(111) surface of cubic bixbyite In2O3, initially clean, following adsorption of 1.7 HBr nm⁻², removal of one surface atom as H2O(g), 1.78 nm² cell by HSE06//r2SCAN+rVV10 (remark: not checked against measurements; an upper bound) -> lowest-energy removal cost among the sites examined, any ligands taken off the surface 2.33 eV
beta-Ga2O3 (C2/m), Ga-site Rh (Rh_Ga), in its lowest form at each charge by r2SCAN (remark: not checked against measurements) -> relaxation volume at charge +1, Fermi level at the top of the valence band 1.6 Å^3, relaxation volume of the defect with charge +1, electron chemical potential at the CBM 8.8 Å^3